First-principles data

(2×1) oxygen-covered W(110) surface (½ ML in threefold sites), reaction HfCp(NMe2)3 → C11H22HfN3* + H* (by C-H scission, on the surface's metal atoms; HfCp(NMe2)3 = (cyclopentadienyl)tris(dimethylamido)hafnium), 1.13 nm² cell, gas at 10 Pa; transition-state theory on optB88-vdW//r²SCAN+rVV10 (remark: r2SCAN+rVV10 missed its lab check on sticking probabilities; crowded by its periodic images); Arrhenius activation energy for reaction from the adsorbed state (250 °C): 0.95 eV; log10(k_−1/s⁻¹) for the reverse step at 250 °C: 4.7; decadic logarithm of the reaction probability per incident molecule at 250 °C: -5.9
a-HfO$_2$ (6.7 OH/nm²), reaction O-H* + HfCl4 → O-HfCl3* + HCl at a full inhibitor layer of hexafluoroacetylacetone (enol) (bound by Hhfac + OH* → C5HO2F6* + H2O; 2.5 per nm²), less one molecule per cell,, 1.19 nm² cell, gas at 10 Pa; transition-state theory on optB88-vdW//r²SCAN+rVV10 (remark: not checked against measurements; one patch of a glass that a learned potential made; the reference layer relaxed to a lower form; with estimated vibrations); Arrhenius activation energy for reaction from the adsorbed state (250 °C): 0.55 eV; log10 of the rate constant from the adsorbed state in s⁻¹ at 250 °C: 7.8; log10(k_−1/s⁻¹) for the reverse step at 250 °C: 10.3; Arrhenius activation energy for desorption of the gaseous product at 250 °C: 0.51 eV; log10 of the rate coefficient for desorption of the gaseous product in s⁻¹ at 250 °C: 9.3; decadic logarithm of the reaction probability per incident molecule at 250 °C: 0.0
amorphous Al2O3 with 7.2 OH per nm², reaction C4H10O3P* + H2O → BuPO3H2 + OH* at a full inhibitor layer of butylphosphonic acid (bound by BuPO3H2 + OH* → PC4H10O3* + H2O; 5.4 per nm²), 1.11 nm² cell, gas at 10 Pa; transition-state theory on ωB97M-V//r²SCAN+rVV10 (remark: r2SCAN+rVV10 missed its lab check on layers' densities and losses; an upper limit; one patch of a glass that a learned potential made; the reference surface relaxed to a lower form; the slab has a lower form); Arrhenius activation energy for reaction from the adsorbed state (250 °C): 1.07 eV; log10 of the rate constant from the adsorbed state in s⁻¹ at 250 °C: 1.0; decadic logarithm of the reaction probability per incident molecule at 250 °C: -12.1
amorphous Si$_3$N$_4$ surface with 4.3 NH$_2$ nm⁻² and 4.3 NH nm⁻², reaction Ru(acac)2(CO)2 → RuC12H14O6* (in which the surface's Si-N bond parts; Ru(acac)2(CO)2 = bis(acetylacetonato)dicarbonylruthenium), 2.33 nm² cell, gas at 10 Pa; transition-state theory on r²SCAN+rVV10 (remark: this method missed its lab check on sticking probabilities; its edge-sharing tetrahedra may be unusually reactive; one patch of a glass that a learned potential made; the slab has a lower form); Arrhenius activation energy for reaction from the adsorbed state (250 °C): 1.42 eV; log10 of the prefactor of the reaction from the adsorbed state in s⁻¹ at 250 °C: 11.0; log10 of the rate constant from the adsorbed state in s⁻¹ at 250 °C: -2.7; log10(k_−1/s⁻¹) for the reverse step at 250 °C: 0.2; log10 of the forward rate per site in s⁻¹ at 250 °C, ignoring the reverse reaction: -9.2
a-Ta$_2$O$_5$ (4.7 OH/nm²), reaction O-H* + Mo(MeCp)(CO)2(NO) → O-Mo(CO)2(NO)* + MeCpH (Mo(MeCp)(CO)2(NO) = dicarbonyl(methylcyclopentadienyl)(nitrosyl)molybdenum), 1.27 nm² cell, gas at 10 Pa; transition-state theory on HSE06-D3(BJ)//r²SCAN+rVV10 (remark: r2SCAN+rVV10 missed its lab check on sticking probabilities; an upper limit; one patch of a glass that a learned potential made; the slab has a lower form); Arrhenius activation energy for reaction from the adsorbed state (250 °C): 1.30 eV; log10 of the rate constant from the adsorbed state in s⁻¹ at 250 °C: 0.7; decadic logarithm of the reaction probability per incident molecule at 250 °C: -4.6
clean (100) surface of TiN, reaction Ru(tmm)(CO)3 → Ru(tmm)(CO)2* + CO* (Ru(tmm)(CO)3 = tricarbonyl(trimethylenemethane)ruthenium) at a full inhibitor layer of phenol (bound by phenol → C6H5O* + ½ H2; 5.6 per nm²), 1.78 nm² cell, gas at 10 Pa; transition-state theory on rev-vdW-DF2//r²SCAN+rVV10 (remark: not checked against measurements; a surface atom is drawn up, over an unknown barrier; from a constrained structure, not a true saddle; with estimated vibrations); Arrhenius activation energy for reaction from the adsorbed state (250 °C): 5.99 eV; log10 of the rate constant from the adsorbed state in s⁻¹ at 250 °C: -46.4; decadic logarithm of the reaction probability per incident molecule at 250 °C: -61.6
clean Ru(0001), reaction Hf(NMe2)4 → C8H23HfN4* + H* (by C-H scission; Hf(NMe2)4 = tetrakis(dimethylamido)hafnium) at a full inhibitor layer of 1-octanethiol (bound by OctSH → C8H17S* + ½ H2; 5.7 per nm²), 1.57 nm² cell, gas at 10 Pa; transition-state theory on r²SCAN+rVV10 (remark: not checked against measurements; a structure isn't fully relaxed; from a constrained structure, not a true saddle; the inhibitors move aside, over an unknown barrier; with estimated vibrations); Arrhenius activation energy for reaction from the adsorbed state (250 °C): 5.16 eV; log10 of the prefactor of the reaction from the adsorbed state in s⁻¹ at 250 °C: 8.6; log10 of the rate constant from the adsorbed state in s⁻¹ at 250 °C: -41.1; decadic logarithm of the reaction probability per incident molecule at 250 °C: -56.5
methylated amorphous SiO$_2$ with 2.8 Si-CH$_3$/nm² and 1.4 OH/nm² (model of SiOCH), reaction O-H* + NiCp2 → O-Ni(C5H5)* + CpH (NiCp2 = bis(cyclopentadienyl)nickel), 1.45 nm² cell, gas at 10 Pa; transition-state theory on rev-vdW-DF2//r²SCAN+rVV10 (remark: this method missed its lab check on sticking probabilities; one patch of a glass that a learned potential made; the slab may have a lower form); Arrhenius activation energy for reaction from the adsorbed state (250 °C): 0.75 eV; log10 of the rate constant from the adsorbed state in s⁻¹ at 250 °C: 4.7; decadic logarithm of the reaction probability per incident molecule at 250 °C: -7.6
a-InGaZnO$_4$ (6.9 OH/nm²), reaction O-H* + HfCp(NMe2)3 → O-Hf(NMe2)3* + CpH (HfCp(NMe2)3 = (cyclopentadienyl)tris(dimethylamido)hafnium), 1.16 nm² cell, gas at 10 Pa; transition-state theory on HSE06-D3(BJ)//r²SCAN+rVV10 (remark: r2SCAN+rVV10 missed its lab check on sticking probabilities; a higher saddle may lie on the way; crowded by its periodic images; one patch of a glass that a learned potential made; the slab has a lower form); Arrhenius activation energy for reaction from the adsorbed state (250 °C): 0.96 eV; log10 of the rate constant from the adsorbed state in s⁻¹ at 250 °C: 5.6; log10(k_−1/s⁻¹) for the reverse step at 250 °C: 6.7; decadic logarithm of the reaction probability per incident molecule at 250 °C: 0.0
clean Cu(100), reaction Ru(EtCp)2 → C14H17Ru* + H* (by C-H scission; Ru(EtCp)2 = bis(ethylcyclopentadienyl)ruthenium) at a full inhibitor layer of (dimethylamino)trimethylsilane (bound by SiMe3(NMe2) → SiC5H14N* + ½ H2; 2.0 per nm²), 1.01 nm² cell, gas at 10 Pa; transition-state theory on rev-vdW-DF2//r²SCAN+rVV10 (remark: not checked against measurements; crowded by its periodic images; with estimated vibrations); Arrhenius activation energy for reaction from the adsorbed state (250 °C): 1.97 eV; log10 of the rate constant from the adsorbed state in s⁻¹ at 250 °C: -5.3
Si(100)-2×1 fully covered by H–Si–Si–OH dimers with the same orientation along the row, reaction O-H* + RuCp2 → O-Ru(C5H5)* + CpH (RuCp2 = bis(cyclopentadienyl)ruthenium), 1.18 nm² cell, gas at 10 Pa; transition-state theory on rev-vdW-DF2//r²SCAN+rVV10 (remark: this method missed its lab check on sticking probabilities; with estimated vibrations); Arrhenius activation energy for reaction from the adsorbed state (250 °C): 1.97 eV; log10 of the rate constant from the adsorbed state in s⁻¹ at 250 °C: -6.6; log10(k_−1/s⁻¹) for the reverse step at 250 °C: 4.7; decadic logarithm of the reaction probability per incident molecule at 250 °C: -16.9
clean (110) surface of NiAl, reaction MoO2Cl2 → MoO2Cl* + Cl* at a full inhibitor layer of butanethiol (bound by BuSH → C4H9S* + ½ H2; 6.5 per nm²), 0.92 nm² cell, gas at 10 Pa; transition-state theory on rev-vdW-DF2//r²SCAN+rVV10 (remark: not checked against measurements; an inhibitor lifts off the surface, over an unknown barrier; from a constrained structure, not a true saddle; includes a rearrangement of the surface; the inhibitors move aside, over an unknown barrier; the top may be a constrained point on the way into the layer; with estimated vibrations); Arrhenius activation energy for reaction from the adsorbed state (400 °C): 1.22 eV; log10 of the rate constant from the adsorbed state in s⁻¹ at 400 °C: 2.1; log10 of the forward rate per site in s⁻¹ at 400 °C, ignoring the reverse reaction: -7.2
clean Co(0001), reaction Mo(cht)(CO)3 → C10H7MoO3* + H* (by C-H scission; Mo(cht)(CO)3 = tricarbonyl(cycloheptatriene)molybdenum), 0.84 nm² cell, gas at 10 Pa; transition-state theory on rev-vdW-DF2//r²SCAN+rVV10 (remark: this method missed its lab check on sticking probabilities; a higher saddle may lie on the way; a lower path may exist; crowded by its periodic images; other bonds change too; with estimated vibrations); Arrhenius activation energy for reaction from the adsorbed state (250 °C): 0.92 eV; log10 of the rate constant from the adsorbed state in s⁻¹ at 250 °C: 4.2; log10(k_−1/s⁻¹) for the reverse step at 250 °C: 5.2; decadic logarithm of the reaction probability per incident molecule at 250 °C: 0.0
hydroxylated hexagonal La2O3(0001), with 10.0 OH per nm², reaction [C4H9S]* + Ru(EtCp)2 → EtCp* + [C4H9S]Ru(EtCp) (Ru(EtCp)2 = bis(ethylcyclopentadienyl)ruthenium) at a full inhibitor layer of butanethiol (bound by BuSH + OH* → C4H9S* + H2O; 5.8 per nm²), 1.20 nm² cell, gas at 10 Pa; transition-state theory on r²SCAN+rVV10 (remark: not checked against measurements; crowded by its periodic images; from a constrained structure, not a true saddle; the slab has a lower form; the surface has many forms, and lower ones may exist; with estimated vibrations); Arrhenius activation energy for reaction from the adsorbed state (250 °C): 10.52 eV; log10 of the prefactor of the reaction from the adsorbed state in s⁻¹ at 250 °C: 12.8; log10 of the rate constant from the adsorbed state in s⁻¹ at 250 °C: -88.5
bare cubic TaN(100), distorted, reaction RuCpEt(CO)2 → Ru(C5H5)(CO)2* + Et* (RuCpEt(CO)2 = dicarbonyl(cyclopentadienyl)(ethyl)ruthenium), 1.54 nm² cell, gas at 10 Pa; transition-state theory on rev-vdW-DF2//r²SCAN+rVV10 (remark: this method missed its lab check on sticking probabilities; a structure isn't fully relaxed; its electronic state is in doubt; the ideal slab's distortion is peculiar to this cell); Arrhenius activation energy for reaction from the adsorbed state (250 °C): 0.56 eV; log10 of the rate constant from the adsorbed state in s⁻¹ at 250 °C: 7.8; log10(k_−1/s⁻¹) for the reverse step at 250 °C: -2.2; decadic logarithm of the reaction probability per incident molecule at 250 °C: 0.0
native oxide of tungsten, modeled as amorphous WO$_3$ with 4.1 OH per nm², reaction Ru(tmm)(CO)3 → Ru(tmm)(CO)2* + CO (Ru(tmm)(CO)3 = tricarbonyl(trimethylenemethane)ruthenium) at a full inhibitor layer of 3-hexyne (bound by hexyne + H* → C6H11*; 2.7 per nm²), 1.46 nm² cell, gas at 10 Pa; transition-state theory on rev-vdW-DF2//r²SCAN+rVV10 (remark: not checked against measurements; from a constrained structure, not a true saddle; one patch of a glass that a learned potential made; with estimated vibrations); Arrhenius activation energy for reaction from the adsorbed state (250 °C): 2.32 eV; log10 of the rate constant from the adsorbed state in s⁻¹ at 250 °C: -9.3; log10(k_−1/s⁻¹) for the reverse step at 250 °C: 10.2; decadic logarithm of the reaction probability per incident molecule at 250 °C: -22.4
Cu2O(100) with 5.6 bridging OH per nm² (a model of copper's native oxide), carrying the product of Ru(C6H6)(chd) → C12H13Ru* + H* (by C-H scission, and then H2O leaves to the gas, taking the surface's OH with it), reaction Ru(chd)(C6H5)* + H2 → Ru(C6H5)(H2)* + chd (with the co-reactant's H-H bond parted), 1.43 nm² cell, gas at 10 Pa; transition-state theory on rev-vdW-DF2//r²SCAN+rVV10 (remark: not checked against measurements; a higher saddle may lie on the way; a lower path may exist; an unconfirmed saddle; the precursor's own reaction is doubtful; the saddle may be that of another motion; with estimated vibrations); Arrhenius activation energy for reaction from the adsorbed state (250 °C): 1.28 eV; log10 of the rate constant from the adsorbed state in s⁻¹ at 250 °C: -0.2; log10(k_−1/s⁻¹) for the reverse step at 250 °C: 6.8; decadic logarithm of the reaction probability per incident molecule at 250 °C: -13.3
amorphous MoO$_3$ with 4.1 OH/nm² (model of the native oxide on Mo), reaction Ru(EtCp)2 → C14H17Ru* + H* (by C-H scission; Ru(EtCp)2 = bis(ethylcyclopentadienyl)ruthenium) at a full inhibitor layer of (dimethylamino)trimethylsilane (bound by SiMe3(NMe2) + H* → SiC3H9* + C2H7N; 2.7 per nm²), less one molecule per cell,, 1.46 nm² cell, gas at 10 Pa; transition-state theory on r²SCAN+rVV10 (remark: not checked against measurements; a lower path may exist; a surface atom is drawn up, over an unknown barrier; from a constrained structure, not a true saddle; one patch of a glass that a learned potential made; with estimated vibrations); Arrhenius activation energy for reaction from the adsorbed state (250 °C): 1.15 eV; log10 of the prefactor of the reaction from the adsorbed state in s⁻¹ at 250 °C: 13.6; log10 of the rate constant from the adsorbed state in s⁻¹ at 250 °C: 2.5; log10(k_−1/s⁻¹) for the reverse step at 250 °C: 10.4; log10 of the forward rate per site in s⁻¹ at 250 °C, ignoring the reverse reaction: -1.9
germanium (100) surface, 2×1 dimer reconstruction, with one hydrogen atom on each dimer atom, reaction PH2(tBu) → PH(tBu)* + H* (PH2(tBu) = (tert-butyl)phosphine), 1.28 nm² cell, gas at 10 Pa; transition-state theory on r²SCAN+rVV10 (remark: this method missed its lab check on sticking probabilities); Arrhenius activation energy for reaction from the adsorbed state (250 °C): 1.04 eV; log10 of the prefactor of the reaction from the adsorbed state in s⁻¹ at 250 °C: 11.9; log10 of the rate constant from the adsorbed state in s⁻¹ at 250 °C: 1.9; log10(k_−1/s⁻¹) for the reverse step at 250 °C: 2.7; log10 of the forward rate per site in s⁻¹ at 250 °C, ignoring the reverse reaction: -7.6